Computed values

compound & symmetry & system & functional & remark & result \\
\hline
Au (gold) & Fm$\bar{3}$m & hop of a single Rh impurity into an adjacent Au vacancy, jump vector (0, 0.5, 0.5) in fractional coordinates, jump length 2.92 Å & DFT-PBEsol & not checked against measurements; may depend on the cell's size & forward hop barrier 1.37 eV \\
gaseous IrOF4 & - & name: tetrafluorooxoiridium & B2GP-PLYP-D3(BJ)//ωB97X-D3(BJ) & not checked against measurements & vertical ionisation energy (VIE) 11.28 eV; adiabatic ionisation energy 11.08 eV; vertical electron affinity EA_v 3.66 eV; adiabatic electron affinity E$_{ea}$ 4.46 eV; anion vertical electron detachment energy (VEDE) 5.15 eV \\
Sc substituting for Hf at the 180° domain wall on (010) in ferroelectric orthorhombic (Pca2_1) Hf$_{0.5}$Zr$_{0.5}$O$_{2}$ & - & for a defect in the -1 charge state at (0, 0, 0) of the nonpolar parent cell, one per 53 Å² of Pbca-like wall, tetragonal distortion inverted, polar layers in registry, cation layers alternating along c & PBEsol on r2SCAN+rVV10 geometries & not checked against measurements; uncorrected for its images' field, which can attract the wall & defect–domain-wall binding energy (positive = attractive) 0.017 eV; absolute domain-to-domain energy difference of the defect 0.001 eV \\
dissociative attachment process e + SeF$_{2}$ → F⁻ + SeF in the gas phase & - & - & ωB97M-V//ωB97X-D3(BJ) & not checked against measurements & 0 K thermochemical threshold energy 0.20 eV \\
bixbyite In2O3 & Ia-3 & interstitial H next to interstitial O, charge 0, spin 1/2, about C1 symmetry, nucleus: O with 2 In at 2.13 to 2.18 Å and 1 O at 2.42 Å, part of the defect and with the most spin & DD-PBE0 on HSE06 geometries & this charge is never the stable one & isotropic ¹⁷O hyperfine constant A$_{iso}$ -37.4 MHz; b(¹⁷O) in A∥ = a + 2b -118 MHz; eQV_zz/h at the ¹⁷O nucleus -13.8 MHz; net spin within the atom's Voronoi cell 0.781 electrons \\
the aqueous cleavage of the Si-O bond of Si(OH)2F-OH by HF2⁻ & - & 3 further explicit waters, etchant at 1 mol/L, associative path & ωB97M-V/SMD//B3LYP-D4 & this method missed its lab check & ΔG$_{RC}$ relative to isolated reactants (T = 25 °C) 3.7 kJ mol⁻¹; Gibbs free energy of the first transition state (Si-F bond formation and H transfer) relative to the separated reactants at 25 °C 29.3 kJ mol⁻¹; ΔG(INT1, adduct) at 25 °C relative to separated reactants 3.4 kJ mol⁻¹; free energy of the second transition state (2 hydrogen transfers) with respect to the isolated reactants at 25 °C 25.9 kJ mol⁻¹; G$_{rel}$ of intermediate 2 (adduct, 25 °C, reference: reactants at infinite separation) 18.4 kJ mol⁻¹; ΔG(TS3, Si–O cleavage) vs. separated reactants at 25 °C 24.4 kJ mol⁻¹ \\
first transition state in the aqueous cleavage of the Si-O bond of SiF3-OH by OH⁻ & - & 3 further explicit waters, etchant at 1 mol/L, associative path; at this point: Si-O forms and 2 H transfers & ωB97M-V/SMD//B3LYP-D4 & - & bond order (Wiberg) of the Si–O linkage to the departing fragment 0.91; q$_{IAO}$(central Si) 2.00 e; IAO charge on the leaving O -1.05 e; Wiberg bond order of the Si–O bond being formed 0.34 \\
amorphous GaZnO_x (Ga/Zn = 1/2) & - & Zn atom (neighbours O at 1.95, 1.98, 2.01 and 2.06 Å; H at 1.81 Å; nearest metal Ga at 2.89 Å; 1.81 Å from the defect) at interstitial H (charge 0; as H on metal; nearest metals Zn at 1.8 Å, Zn at 2.3 Å, Zn at 2.4 Å, Ga at 2.7 Å and Ga at 2.8 Å) & LAK on r2SCAN geometries & a learned potential made the glass; the structure isn't a minimum in HSE06; this form is never the stable one in HSE06 & s-channel spin population in the atom's projector augmented-wave sphere -0.007 electrons; p-electron spin moment of the atom within its PAW sphere 0.002 electrons; spin-up minus spin-down d occupation in the atom's PAW sphere 0.049 electrons \\
Sb on Ga's site in free-standing monolayer GaS & - & - & DFT-HSE06 & such values missed their lab check & transition level ε(2+/+) measured from the VBM 0.46 eV; transition level ε(2+/+) measured down from the CBM 2.78 eV; vacuum-referenced (+2/+1) charge transition level -6.32 eV; transition level ε(+/0) measured from the VBM 1.00 eV; transition level ε(+/0) measured down from the CBM 2.24 eV; vacuum-referenced (+1/0) charge transition level -5.77 eV \\
hydroxylated ($\bar{1}$11) surface of monoclinic HfO$_{2}$ with 2.3 terminal and 2.3 bridging OH groups per nm² & - & C atom (bonded to 2 O and C) of intact adsorbed acetic acid, areal coverage of 0.76 per square nanometer & r2SCAN ΔSCF on r2SCAN+rVV10 geometries & its lab check passed, but had no case like this; at best metastable, as a reacted form is lower; less sure, as electrons probably drifted into a level that the hole pulls down & C 1s core-level binding energy (CLBE, from the surface's pre-adsorption vacuum level, aligned to one measured peak) 294.32 eV \\
one Mg atom on free-standing monolayer graphene with a V2 defect singly H-terminated at all 4 rim sites & - & - & RPBE on r2SCAN+rVV10 geometries & not checked against measurements & out-of-plane migration barrier through the layer from the landing site 1.86 eV \\
alpha-Al2O3 & R-3c & interstitial C, net spin 0 μB at charge +4 and 1 μB at charge +3, in a metastable form at charge +3 & DFT-HSE06 & the same atoms are lower as another defect; an unsure charge correction; such energies were too low in their lab check & E$_{abs}$ for electron photoemission to the conduction band from q = +3 (vertical) 4.20 eV; vertical photoluminescence energy for hole capture at charge +3 3.92 eV \\